Formula  Case  Method  Remark  Average length of the bonds to tantalum [angstrom]  d_min of Ta bonds [angstrom]  Effective coordination number of Ta  Δr_max(Ta) from the ideal site [angstrom]  Δr_max(O) from the ideal site [angstrom]
perovskite SrTiO3 with 1 Sr replaced by Na and 1 Ti by Ta in a supercell of 8 formula units  one SQS supercell relaxed to zero stress, Cm symmetry  r2SCAN+rVV10  not checked against measurements  1.970  1.935  6  0.05  0.31